{"formula": "YAG (YAG)", "sg": "Ia-3d", "case": "Zr replacing Y (Zr_{Y})", "xc": "HSE", "ZPL energy for hole capture by the 0 charge state [eV]": 4.95, "relaxation energy for hole capture in charge state 0 [eV]": 0.99, "mean phonon energy of the q → q + 1 hole-capture transition with q = 0 [meV]": 74, "lower-bound Huang-Rhys factor for capture of a hole by the defect with charge 0": 13.4, "classical NMP hole-capture barrier (initial charge state 0) [eV]": 3.96, "PL peak position for radiative hole capture by the 0 charge state [eV]": 3.96}
{"formula": "AuAsO4", "sg": "C2/c", "case": "S on O's site, site 8f at 0.02 0.23 0.07", "xc": "r²SCAN with HSE06 band edges", "ZPL energy for electron capture by the +1 charge state [eV]": 2.86, "structural relaxation energy after a defect of charge +1 captures an electron [eV]": 0.39, "mean phonon energy Eph for capture of an electron by the +1 charge state [meV]": 52, "Huang–Rhys factor (lower bound) for electron capture in the +1 charge state": 7.5, "classical electron capture barrier ΔEb (initial charge +1) [eV]": 3.91, "PL band maximum ħω_max for radiative capture of a CBM electron in charge state +1 [eV]": 2.47}